Simulation summary

PBEsol gives orthorhombic Li₂K₄AsSb (space group Amm2, #38) (remark: doubtful) a relative permittivity εr (electronic contribution, averaged over directions) of 6.739 and an isotropically averaged refractive index n(λ → ∞) of 2.596.
LDA gives the rhombohedral KO₃Br(112̄0) surface (space group R3m, #160) (8.9 Å thick film) an EA of 3.31 eV.
r²SCAN+SOC predicts that magnesium-site zinc (Zn_Mg) in tetragonal TiHf₂Mg₂ (space group I4/mmm, #139) (1/10 substitution) has an electronic density of states near the Fermi level (within about 0.4 eV) of 0.728 states/eV per atom.
revPBE0 gives a neutral arsenic-on-antimony antisite defect (As_Sb) (site 3 of 5) in triclinic In₇PAsSb₅ (space group P1, #1) (supercell size: 28 atoms) a calculated largest eigenvalue gap in the neighborhood of the Fermi level of 0.754 eV and a calculated E_gap (HOMO-LUMO) of 0.754 eV.
PBEsol gives Rb4O8ICl3 (space group Imm2) a mean atomic volume of 20.2 Å³ per atom.
HSE06 predicts that tetragonal AlCoMn (space group P4/nmm, #129) (remark: doubtful: the cell isn't fully relaxed) has a magnetic moment per atom of 1.72 Bohr magnetons per atom.
optB88-vdW gives the eta-Sn₄Au(001) surface (space group Ccce, #68) (6.5 Å thick film) (remark: doubtful: it includes the strain energy of another functional's geometry) a surface formation energy of 0.54 J/m².
GAM gives a 2D sheet of monoclinic Hf₂S₃Se (space group Pm, #6) (1-layer slab) a calculated direct band gap of 1.171 eV.
rVV10 predicts that In substituting for Mn in MnSe (space group P4/nmm) (1 in 16) has an electronic density of states near the Fermi level (within about 0.4 eV) of 0.517 states/eV per atom, a spin polarization near the Fermi level of -13.53 %, a M_tot per cell of 5.101 μ_B and a maximum local spin moment of 3.727 μ_B.
HSE03 predicts that the monoclinic aluminium niobate(001) surface (space group P2/c, #13) (7.3 Å thick film) has an EA of 3.49 eV.
r²SCAN+rVV10 predicts that silicon-site indium (In_Si) (site 1 of 2) in monoclinic YLaSiO₅ (space group Pc, #7) (1/4 substitution) has a M_tot per cell of 1 μ_B and a maximum local spin moment of 0.551 μ_B.
HSE06 predicts that a neutral interstitial copper atom (Cuᵢ) in monoclinic ZnCdMg₄Se₆ (space group P2/m, #10) (relative to the pure elements, supercell of 48 atoms) (remark: doubtful: it includes the strain energy of another functional's geometry) has a defect formation energy of 1.08 eV.
MACE-MPA-0 (machine-learned potential) predicts that hexagonal MoCoAs₂ (space group P6₃/mmc, #194) has a mean atomic volume of 15.1 Å³ per atom.
HISS predicts that the tetragonal ZnCo₄Hf₅(110) surface (space group P4/mmm, #123) (4.4 Å thick film) has a work function Φ of 4.13 eV.
r²SCAN+SOC predicts that the tetragonal La₃Ba(110) surface (space group P4/mmm, #123) (10.5 Å thick film) has an electronic density of states near the Fermi level (within about 0.2 eV) of 1.711 states/eV per atom.
MACE-MPA-0 (machine-learned potential) gives ScAsTe (space group Pnma) a heat of formation of -0.96 eV per atom.